{"formula": "rhombohedral Se1 Ta1", "sg": "No. 166", "xc": "r2SCAN+D4", "volume [Å3/atom]": 21.3}